Computed values

compound & case & method & remark & shift of the vacuum level from the unmodified surface, relative to the potential deep in the slab [eV] \\
\hline
initially bare rutile GeO2(110), after replacing 1.9 O per nm² by 2 F each & 1.07 nm² cell & HSE06//r2SCAN+rVV10 & sensitive to the slab's thickness & 0.52 \\
4H-SiC(000-1):H (one H per top C atom) following adsorption of 6.1 HCl per square nanometre & 0.98 nm² cell & RPBE//r2SCAN+rVV10 & a rebuilt layer, which a real surface needn't reach; on the hexagonally stacked one of this polytype's two terraces; r2SCAN+rVV10 missed its lab check on level shifts & 1.42 \\
H-covered rutile SnO₂(110) at 9.3 H/nm², starting from the bare surface & 1.29 nm² cell & rev-vdW-DF2//r2SCAN+rVV10 & a rebuilt layer, which a real surface needn't reach; sensitive to the slab's thickness & -2.47 \\
7.5 HF/nm² adsorbed on hydroxylated monoclinic ZrO₂(001) with an initial bridging-OH coverage of 7.5 nm⁻² & 1.07 nm² cell & HSE06//r2SCAN+rVV10 & a rebuilt layer, which a real surface needn't reach & -0.17 \\
3.0 nm⁻² HF adsorbed on β-Si₃N₄(10-10) with 4.5 nm⁻² NH₂ and 4.5 nm⁻² NH & 1.32 nm² cell & r2SCAN+rVV10 & - & 0.08 \\
a rearranged form of amorphous SiO2 with free OH, after adsorbing 4.1 HF per nm² & 1.45 nm² cell & rev-vdW-DF2//r2SCAN+rVV10 & a rebuilt layer, which a real surface needn't reach; one patch of a glass that a learned potential made & -0.22 \\
MgO(100) (initially clean) + 8.5 HBr(ads) per nm² & 1.41 nm² cell & HSE06//r2SCAN+rVV10 & a rebuilt layer, which a real surface needn't reach & 2.26 \\
initially bare Si(111), with adatoms and rest atoms (2×2), after adsorbing 15.6 Cl per nm² & 1.53 nm² cell & rev-vdW-DF2//r2SCAN+rVV10 & a rebuilt layer, which a real surface needn't reach; r2SCAN+rVV10 missed its lab check on level shifts & 1.02 \\